First-principles data

α-cristobalite SiO2(101) with 4.9 single silanols per nm², reaction O-SiMe(NMe2)2* + NH3 → O-SiMe(NH2)(NMe2)* + HNMe2 (co-reactant's ligand exchange; following O-H* + SiMe(NMe2)3 → O-SiMe(NMe2)2* + HNMe2; the grafted Si is bonded to one O of the surface), 1.63 nm² cell / HSE06-D3(BJ)//r²SCAN+rVV10 / lowest unoccupied energy level of the product slab with respect to vacuum, without any gaseous by-product -0.85 eV
Si(100)-2×1 surface with one NH2 and one H per dimer and all NH2 groups aligned on one side of the row, reaction N-H* + Ti(NMe2)4 → N-Ti(NMe2)3* + HNMe2 (first ligand exchange), 1.18 nm² supercell / r²SCAN+rVV10 (remark: its k-points omit Γ, so the gap may be too wide) / lowest unoccupied energy level of the product slab with respect to vacuum, without any gaseous by-product -2.54 eV